Compound & Space group & Case & Theory & Result \\
\hline
InNa4I5 & Immm, No. 71 & - & PET-MAD-S 1.6 (machine-learned potential) & lowest ω_opt(Γ) (< 0 if imaginary) 24.80 cm⁻¹ \\
Ni3C & R-3c & -1.2% biaxial strain in the (0001) plane & HSE06 hybrid DFT & theoretical energy gap 0.00 eV \\